* β-Ga$_{2}$O$_{3}$ (space group C2/m), Be$_\text{Ga}$-V$_\text{Ga}$ pair, charge -1, spin 1/2, on the Ga site with 4 O at a mean 1.84 Å and the Ga site with 6 O at a mean 2.00 Å, about C1 symmetry, nucleus: Ga with 4 O at 1.81 to 1.85 Å, 4.07 Å from the atom with the most spin: DFT-HSE06 (remark: this charge is never the stable one; the ground state is unsure; the isotropic part lacks core polarization) isotropic hf interaction constant a of ⁶⁹Ga 4.54 MHz, ⁶⁹Ga anisotropic hyperfine parameter b (A∥ = a + 2b) 0.85 MHz